HSE06 gives the monoclinic RhLa₂SrO₆ (0 0 1) surface [P2₁/c] (outermost layer O, subsurface 2 La, from the bulk band edges) an ionization potential of 4.21 eV.
r2SCAN gives the monoclinic BaCuSe₂O₆ (2 0 1) surface [C2/c] (outermost layer half a layer of Ba, subsurface SeO, from the bulk band edges) an ionization potential of 5.43 eV.